Zr2MoRh3 (R-3m), Nb substituting for Zr, under -1.5% of biaxial strain in the (0001) plane ({111} on the underlying cubic axes), 1 in 8 by GGA-PBE -> lattice constant a 5.265 Å, lattice constant c 12.51 Å, mean distance from the doped site to its 16 nearest neighbours 3.074 Å, change in volume per atom -0.352 %
NiCuAl$_3$ (P$\bar{3}$m1, trigonal) by r²SCAN -> lattice constant a 4.060 Å, lattice constant c 9.790 Å
NiSi$_2$, film with its surfaces parallel to the (111) planes, with a thickness of about 12 Å by GGA-PBEsol -> lattice constant a 3.810 Å, mean distance to the nearest neighbour 2.311 Å, height between the outermost atoms 10.66 Å
bcc In, Ag$_{In}$, 1 of 32 replaced by GGA-PBE -> lattice constant a 3.800 Å, mean distance from the doped site to its 8 nearest neighbours 3.111 Å, change in volume per atom -1.386 %